First-principles data

When IrNiCu2Al4 (Cmm2) is calculated with HSE06 hybrid DFT, the density of states within about 0.4 eV of the Fermi level is 0.223 states/eV per atom.
We ran r2SCAN meta-GGA on Cu substituting for Co (site 2 of 3) in Y2FeCo3Si4 (P-4m2) (1 in 12) and found that its density of states within about 0.4 eV of the Fermi level is 0.540 states/eV per atom.
We ran DFT-LDA on Hf2Pt9Sb (P4/mmm) and found that its density of states within about 0.4 eV of the Fermi level is 0.414 states/eV per atom.
When a neutral Y-on-Pt antisite (5-fold site) in Y2Pt3AgGe4 (P-4m2) (30-atom cell) is calculated with TPSS, the density of states within about 0.4 eV of the Fermi level is 0.404 states/eV per atom.
When Ba<sub>9</sub>Ga<sub>4</sub> (I4/m) is calculated with DFT (PBEsol), the density of states within about 0.4 eV of the Fermi level is 1.103 states/eV per atom.
When Ba3Mg4Zn4 (I-42m) is calculated with MS0, the density of states within about 0.4 eV of the Fermi level is 0.800 states/eV per atom.
We ran DFT (PBEsol) on a neutral neptunium-site vacancy in neptunium trihydride (NpH<sub>3</sub>) (P-3m1) (48 atoms/cell) and found that its density of states within about 0.4 eV of the Fermi level is 0.937 states/eV per atom, its spin polarisation near the Fermi level is 5.21 %, its net spin moment of the cell is 2.435 μB and its largest spin moment on one atom is 2.869 μB.
When Ti<sub>2</sub>HfIr<sub>2</sub>CoAl<sub>2</sub> (P-4m2) is calculated with DFT-LDA, the density of states within about 0.4 eV of the Fermi level is 0.761 states/eV per atom.
When a neutral indium-on-aluminum antisite in Y<sub>5</sub>InAl<sub>2</sub> (Fmmm) (32 atoms/cell) is calculated with r2SCAN+SOC, the density of states within about 0.4 eV of the Fermi level is 0.904 states/eV per atom.
We ran r2SCAN+SOC on Sc<sub>2</sub>SbBi (Pbcm) and found that its density of states within about 0.4 eV of the Fermi level is 0.254 states/eV per atom.
When a gold dopant on a palladium site in CaMgPd<sub>2</sub>Si<sub>2</sub> (P-3m1) (1/18 substitution) is calculated with HSE06 hybrid DFT, the density of states within about 0.4 eV of the Fermi level is 0.340 states/eV per atom.
When a neutral tin-site vacancy (next to 2 Ge and 2 Si) in ordered Sn<sub>0.125</sub>Ge<sub>0.75</sub>Si<sub>0.125</sub> (Cm) (32 atoms/cell) is calculated with rMS-RPBEl, the density of states within about 0.4 eV of the Fermi level is 0.152 states/eV per atom.
We ran BLYP on a hafnium dopant on a titanium site in Ti<sub>2</sub>In<sub>5</sub> (P4/mbm) (1/8 substitution) and found that its density of states within about 0.4 eV of the Fermi level is 0.675 states/eV per atom.
We ran HSE06 hybrid DFT on Cu<sub>3</sub>BiSe<sub>4</sub> (Pmm2) and found that its density of states within about 0.4 eV of the Fermi level is 0.436 states/eV per atom.
When a germanium dopant on an antimony site in Ba<sub>2</sub>Mg<sub>4</sub>Sn<sub>3</sub>Sb (P-4m2) (1/4 substitution) is calculated with rev-vdW-DF2 (remark: doubtful), the density of states within about 0.4 eV of the Fermi level is 0.250 states/eV per atom.
We ran DFT-LDA on BaAs3 (C2/m) and found that its density of states within about 0.4 eV of the Fermi level is 0.162 states/eV per atom.
We ran r2SCAN meta-GGA on a neutral chromium-site vacancy in ScWCr<sub>4</sub> (F-43m) (24 atoms/cell) and found that its density of states within about 0.4 eV of the Fermi level is 0.762 states/eV per atom.
When a neutral Zn-on-Ge antisite in BaAuZn2Ge (I4mm) (25-atom cell) is calculated with DFT (PBEsol), the density of states within about 0.4 eV of the Fermi level is 0.407 states/eV per atom.
When Pd substituting for Mn in Heusler Co2MnGa (Fm-3m) (1 in 8) is calculated with MS-PBEl, the density of states within about 0.4 eV of the Fermi level is 0.704 states/eV per atom, the spin polarisation near the Fermi level is 27.94 % and the largest spin moment on one atom is 2.856 μB.
We ran r2SCAN+SOC on a neutral gallium-on-magnesium antisite in MgLaCuGa (F-43m) (32 atoms/cell) and found that its density of states within about 0.4 eV of the Fermi level is 0.414 states/eV per atom.
When Pd substituting for Ir in Y3Ir2RhZn3 (P-62m) (8.33% Pd) is calculated with DFT (PBEsol), the density of states within about 0.4 eV of the Fermi level is 0.499 states/eV per atom.
When a neutral silicon-site vacancy (site 3 of 3) in Ti<sub>3</sub>Nb<sub>3</sub>Si<sub>4</sub> (Amm2) (30 atoms/cell) is calculated with r2SCAN+D3(BJ)-ATM, the density of states within about 0.4 eV of the Fermi level is 0.529 states/eV per atom.
When LaHf<sub>2</sub>Pd<sub>9</sub> (P4/mmm) is calculated with r2SCAN meta-GGA, the density of states within about 0.4 eV of the Fermi level is 0.124 states/eV per atom.
We ran optB88-vdW on an oxygen dopant on a nitrogen site (next to 3 Hf and 3 Ti) in ordered Hf<sub>0.25</sub>Zr<sub>0.25</sub>Ti<sub>0.5</sub>N (R-3m) (25% O doping) and found that its density of states within about 0.4 eV of the Fermi level is 0.418 states/eV per atom.
When YIn<sub>3</sub>Te<sub>4</sub> (R-3m) is calculated with r2SCAN+SOC, the density of states within about 0.4 eV of the Fermi level is 0.278 states/eV per atom.
When Ba<sub>2</sub>Au<sub>5</sub>As<sub>3</sub> (P-4m2) is calculated with r2SCAN+SOC, the density of states within about 0.4 eV of the Fermi level is 0.304 states/eV per atom.
We ran optB88-vdW on ordered Ta<sub>0.75</sub>Nb<sub>0.25</sub>Ru (I4/mmm) and found that its density of states within about 0.4 eV of the Fermi level is 1.048 states/eV per atom.
We ran r2SCAN meta-GGA on a carbon dopant on an oxygen site (site 1 of 2) in paramelaconite (Cu<sub>4</sub>O<sub>3</sub>) (1/12 substitution) and found that its density of states within about 0.4 eV of the Fermi level is 0.158 states/eV per atom, its spin polarisation near the Fermi level is -22.91 %, its net spin moment of the cell is 3.99 μB and its largest spin moment on one atom is 0.595 μB.
We ran DFT (PBEsol) on a rhenium dopant on a copper site in TiCu<sub>2</sub>Al (Fm-3m) (6.25% Re doping) and found that its density of states within about 0.4 eV of the Fermi level is 0.434 states/eV per atom.
When a gallium dopant on a tin site (site 2 of 2) in CuSn<sub>2</sub>Sb<sub>3</sub> (Cc) (1/12 substitution) is calculated with r2SCAN meta-GGA, the density of states within about 0.4 eV of the Fermi level is 0.172 states/eV per atom.
When a cadmium dopant on a platinum site in L1₁-ordered PtCu (25% Cd doping) is calculated with r2SCAN meta-GGA, the density of states within about 0.4 eV of the Fermi level is 0.443 states/eV per atom.
When P substituting for S (site 2 of 3) in Cu3SbS4 (Pmn21) (1 in 16) is calculated with DFT (PBEsol), the density of states within about 0.4 eV of the Fermi level is 0.346 states/eV per atom.